According to r2SCAN+U, InNiLa₂O₆ (No. 193) (remark: the magnetic order is undecided) has a magnetic moment of 0.00 μ_B/atom.
According to r²SCAN, NbLa₂O₅ (No. 87) has a V/N of 15.6 Å³/atom.